DFT results

CoCp2 adsorbed on fluorinated α-Al2O3(0001), with 15.3 bridging F per nm², adsorbed as the whole molecule, 0.73 per square nanometre | RPBE-D3//r2SCAN+rVV10 (remark: not checked against measurements) | adsorption energy E_ads (negative = exothermic) -0.42 eV
H2S on an amorphous HfO2 film surface with [OH] = 6.7 nm⁻², adsorbed as the whole molecule, 0.84 per square nanometre | RPBE-D3//r2SCAN+rVV10 (remark: not checked against measurements; one small patch, and a learned potential made the glass) | adsorption energy E_ads (negative = exothermic) -0.56 eV